Calculated properties

Calculations on a free-standing (112) film of 8 cation layers cut from tetragonal (P42/nmc) HfO2 (indexed on a 3.6 × 3.6 × 5.2 Å cell, with 1 × (3 O replaced by 2 N) on each face per 36 Å² cell) with r²SCAN+rVV10 (remark: not checked against measurements; it may have no barrier to the lower form; only metastable) yield a spacing between cation layers 1 and 2 (counted from the surface, mean of both faces) of 1.403 Å, a spacing between cation layers 2 and 3 (counted from the surface, mean of both faces) of 1.960 Å, a spacing between cation layers 3 and 4 (counted from the surface, mean of both faces) of 1.786 Å and a spacing between cation layers 4 and 5 (counted from the surface, mean of both faces) of 1.835 Å.